With r2SCAN, we obtain for Zr₂Pt₂Zn₁₅ intermetallic [R3̄m, #166] a density of states at the Fermi level of 0.30 per eV per atom.
With r2SCAN, we obtain for SrCa₂Ni₉ intermetallic [R3̄m, #166] a density of states at the Fermi level of 0.69 per eV per atom.
Calculations on Mg₂Pd₃Au₄ intermetallic [C2/m, #12] with r2SCAN yield a density of states at the Fermi level of 0.30 per eV per atom.
Calculations on Ni5PtAl2 [Pbam] with r2SCAN yield a density of states at the Fermi level of 0.48 per eV per atom.